{"formula": "monoclinic HfO2", "sg": "P2_1/c", "case": "S–Sn complex (S_O–Sn_Hf), lowest-energy configuration for each charge state", "xc": "HSE06", "remark": "not checked against measurements", "change in charged-state formation energy at E_F = VBM, q = +2, hydrostatic ΔV/V = -1.5% [meV]": 115, "change in charged-state formation energy at E_F = VBM, q = +2, hydrostatic ΔV/V = +1.5% [meV]": -146, "change in defect formation energy at -2% biaxial strain in the (001) plane for charge state +2, with the Fermi level at the VBM [meV]": 284, "change in defect formation energy at +2% biaxial strain in the (001) plane for charge state +2, with the Fermi level at the VBM [meV]": -365, "strain-induced shift in formation energy for charge state q = +2 with E_F at the valence band maximum, uniaxial stress along [100], ε = -1% [meV]": -4, "strain-induced shift in formation energy for charge state q = +2 with E_F at the valence band maximum, uniaxial stress along [100], ε = +1% [meV]": -1}
{"formula": "HfZrO4", "sg": "Pc", "case": "C–C complex (C_O–C_O), ordered alloy, ground-state structure in each charge state", "xc": "HSE06", "remark": "not checked against measurements", "change in charged-state formation energy at E_F = VBM, q = -2, hydrostatic ΔV/V = -1.5% [meV]": 145, "change in charged-state formation energy at E_F = VBM, q = -2, hydrostatic ΔV/V = +1.5% [meV]": -131, "change in defect formation energy at -2% biaxial strain in the (001) plane for charge state -2, with the Fermi level at the VBM [meV]": 22, "change in defect formation energy at +2% biaxial strain in the (001) plane for charge state -2, with the Fermi level at the VBM [meV]": -34, "strain-induced shift in formation energy for charge state q = -2 with E_F at the valence band maximum, uniaxial stress along [100], ε = -1% [meV]": 42, "strain-induced shift in formation energy for charge state q = -2 with E_F at the valence band maximum, uniaxial stress along [100], ε = +1% [meV]": -41}
{"formula": "α-quartz SiO2", "sg": "P3221", "case": "Hf on Si's site next to Mg on Si's site, in its lowest form at each charge", "xc": "HSE06", "remark": "the supercell may bias an open shell's anisotropy; depends on the cell's size; not checked against measurements", "change in charged-state formation energy at E_F = VBM, q = -1, hydrostatic ΔV/V = -1.5% [meV]": 97, "change in charged-state formation energy at E_F = VBM, q = -1, hydrostatic ΔV/V = +1.5% [meV]": -98, "change in defect formation energy at -2% biaxial strain in the (001) plane for charge state -1, with the Fermi level at the VBM [meV]": 350, "change in defect formation energy at +2% biaxial strain in the (001) plane for charge state -1, with the Fermi level at the VBM [meV]": -353, "strain-induced shift in formation energy for the lowest-energy defect orientation, uniaxial stress along [100], -1% strain, q = -1, E_F = E_VBM [meV]": 60, "strain-induced shift in formation energy for the lowest-energy defect orientation, uniaxial stress along [100], +1% strain, q = -1, E_F = E_VBM [meV]": -141}
{"formula": "diamond-cubic Ge", "sg": "Fd-3m", "case": "B–Li complex (B_Ge–Li_i), lowest-energy configuration for each charge state", "xc": "HSE06", "formation energy relative to the unstrained crystal at -1.5% hydrostatic volume strain, defect charge 0 [meV]": -106, "formation energy relative to the unstrained crystal at +1.5% hydrostatic volume strain, defect charge 0 [meV]": 101, "strain-induced change in formation energy of the defect in charge state 0, most favourable orientation, (001) biaxial strain of -2% [meV]": -184, "strain-induced change in formation energy of the defect in charge state 0, most favourable orientation, (001) biaxial strain of +2% [meV]": 176, "change in defect formation energy at -1% strain under uniaxial stress along [110] for charge state 0, most favorable orientation [meV]": -49, "change in defect formation energy at +1% strain under uniaxial stress along [110] for charge state 0, most favorable orientation [meV]": 38}
{"formula": "4H-SiC", "case": "Mg–O complex (Mg_Si–O_i), lowest-energy configuration for each charge state", "xc": "HSE06", "remark": "not checked against measurements", "change in charged-state formation energy at E_F = VBM, q = -2, hydrostatic ΔV/V = -1.5% [meV]": 379, "change in charged-state formation energy at E_F = VBM, q = -2, hydrostatic ΔV/V = +1.5% [meV]": -374, "change in defect formation energy at -2% biaxial strain in the (001) plane for charge state -2, with the Fermi level at the VBM [meV]": 858, "change in defect formation energy at +2% biaxial strain in the (001) plane for charge state -2, with the Fermi level at the VBM [meV]": -1194, "strain-induced shift in formation energy for the lowest-energy defect orientation, uniaxial stress along [100], -1% strain, q = -2, E_F = E_VBM [meV]": 4, "strain-induced shift in formation energy for the lowest-energy defect orientation, uniaxial stress along [100], +1% strain, q = -2, E_F = E_VBM [meV]": -366}